Calculated properties

| formula | symmetry | case | theory | remark | result |
|---|---|---|---|---|---|
| InGaZnO4 | No. 10 | indium on the gallium site, Ga and Zn ordered in rows, charge 0 | r²SCAN | - | q_Bader(Zn) averaged over 4 atoms 3.4 Å from the defect center 1.32 e; Bader charge on a single In atom at 3.7 Å from the defect centre 1.94 e; q_Bader(O) averaged over 4 atoms 4.0 Å from the defect center -1.30 e; Bader charge on a single O atom at 4.1 Å from the defect centre -1.30 e |
| interstitial Zn atom in porous organosilicate glass (SiCOH) with two methyls per three Si atoms | - | charge 0, mean over cells | r²SCAN | the glass is a bond-switching model | Bader charge of zinc (Zn) at the beginning of the diffusion hop 0.05 e; total magnetisation at the starting point of the migration path 0 μB; d_min(Zn–X), X = any atom, migration initial state 3.29 Å; E_strain(IS) of the amorphous host, migration 0.00 eV |
| wurtzite ZnO | No. 186 | pair made of a substitutional sulfur impurity at the oxygen site and a substitutional nitrogen impurity at the oxygen site, charge -1 | r²SCAN | - | q_Bader(Zn) averaged over 2 atoms 3.6 Å from the defect center 1.27 e; Bader charge on a single O atom at 3.6 Å from the defect centre -1.28 e; Bader charge on a single Zn atom at 3.7 Å from the defect centre 1.18 e; q_Bader(O) averaged over 4 atoms 4.3 Å from the defect center -1.28 e; Bader charge on a single O atom at 4.9 Å from the defect centre -1.28 e |
| an extra Zn atom in hydrogenated amorphous silicon carbonitride (SiCN:H) with 21% H | - | charge 0, mean over cells | r²SCAN | the glass is a bond-switching model; an electronic state is unsure | Bader charge of Zn at the transition state of migration 0.50 e; N↑ − N↓ at the saddle point of migration 0 μB; first-neighbor distance of Zn at the saddle point for migration 2.00 Å; strain energy of the glass at the transition state of migration 2.42 eV |
| interstitially incorporated Zn in amorphous MgAl2O4 | - | charge +2, mean over cells' lowest sites | r²SCAN | a learned potential made the glass | net atomic charge of Zn from Bader analysis 1.29 e; total magnetic moment 0 μB |
| hydroxylated anatase TiO2(001) slab with 4.7 terminally bound OH per nm² of surface | - | Zn atom (in C2H5Zn; bonded to C, and to 2 O of the surface) of the adsorbed product of the step O-H* + ZnEt2 → O-ZnEt* + C2H6, coverage 0.78 per nm² | r²SCAN on r²SCAN+rVV10 geometries | the real surface's full reconstruction is left out; the product may have lower forms | atoms-in-molecules (AIM) charge on Zn in the ground state 1.02 e; net Bader charge of the core-ionized zinc atom, core-hole charge included 1.59 e; adsorbate's uptake of Bader electrons in response to core ionisation (overstates the charge transfer) 0.22 |
| one zinc atom on free-standing monolayer 1H-MoSe2 with one molybdenum vacancy | - | where it lands | r²SCAN+rVV10 | - | net atomic charge of Zn from Bader analysis 0.82 e; Zn magnetic moment (Hirshfeld) 0.05 μB; total magnetic moment 2 μB; shortest Zn–Se distance d_min 2.47 Å |
| an extra Zn atom in amorphous Si4O5N2 | - | charge +2, mean over cells' lowest sites | r²SCAN | a learned potential made the glass | net atomic charge of Zn from Bader analysis 1.19 e; total magnetic moment 0 μB |
| TaC | Fm-3m | Zn migration by the interstitial mechanism | r²SCAN | - | Bader atomic charge of zinc in the transition-state configuration 0.41 e; m_Zn at the TS 0.0 μB; V_rel (saddle point) 20.4 Å³; minimum Zn-C distance at the transition state 1.82 Å; minimum Zn-Ta distance at the transition state 2.20 Å |
| an extra Zn atom in amorphous CaMgSi2O6 | - | charge +2, mean over cells' lowest sites | r²SCAN | a learned potential made the glass | net atomic charge of Zn from Bader analysis 1.35 e; total magnetic moment 0 μB |
| single Zn atom on suspended single-layer 1H-MoS2 with one V_S in the top face | - | where it lands from below | r²SCAN+rVV10 | - | net atomic charge of Zn from Bader analysis 0.12 e; Zn magnetic moment (Hirshfeld) 0.00 μB; total magnetic moment 0 μB; shortest Zn–S distance d_min 3.13 Å |
| an extra Zn atom in amorphous LaAlO3 | - | charge +1, mean over cells' lowest sites | r²SCAN | a learned potential made the glass | net atomic charge of Zn from Bader analysis 0.72 e; total magnetic moment 1 μB |
| interstitially incorporated Zn in amorphous AlN | - | charge 0, mean over cells' lowest sites | r²SCAN | a learned potential made the glass | net atomic charge of Zn from Bader analysis -0.11 e; total magnetic moment 0 μB |